AlBSb2 (space group R3m), neutral Al vacancy defect (Vac(Al)), 28-atom cell
functional: r2SCAN
average displacement of first-nearest-neighbor atoms away from the defect site: -0.316 Å
maximum atomic displacement in the host lattice: 0.410 Å

WMoCuAl5 (space group P4/mmm), neutral Cu-on-W antisite, 32-atom cell
functional: PBEsol
average displacement of first-nearest-neighbor atoms away from the defect site: 0.001 Å
maximum atomic displacement in the host lattice: 0.096 Å

C2HfZr (space group R-3m), neutral C vacancy defect (Vac(C)) (next to 6 Zr), 32-atom cell
functional: PBEsol
average displacement of first-nearest-neighbor atoms away from the defect site: 0.069 Å
maximum atomic displacement in the host lattice: 0.070 Å

Fe3Si (space group Fm-3m), neutral Fe vacancy defect (Vac(Fe)) (next to 8 Fe), 32-atom cell
functional: LDA
average displacement of first-nearest-neighbor atoms away from the defect site: 0.000 Å
maximum atomic displacement in the host lattice: 0.032 Å

Al2GaInS6 (space group R3), neutral In antisite on the Al site (In(Al)) (site 1 of 2), 30-atom cell
functional: LDA
average displacement of first-nearest-neighbor atoms away from the defect site: 0.131 Å
maximum atomic displacement in the host lattice: 0.173 Å

HfNb2S8Sn (space group P3m1), neutral S vacancy defect (Vac(S)) (site 2 of 8), 48-atom cell
functional: PBE+D3(BJ)
average displacement of first-nearest-neighbor atoms away from the defect site: 0.019 Å
maximum atomic displacement in the host lattice: 0.029 Å

CdHgSTe (space group P3m1), neutral Te antisite on the S site (Te(S)), 36-atom cell
functional: PBE
average displacement of first-nearest-neighbor atoms away from the defect site: 0.205 Å
maximum atomic displacement in the host lattice: 0.312 Å

FeNi6Pt (space group P4/mmm), neutral Fe vacancy defect (Vac(Fe)), 32-atom cell
functional: PBE
average displacement of first-nearest-neighbor atoms away from the defect site: -0.022 Å
maximum atomic displacement in the host lattice: 0.034 Å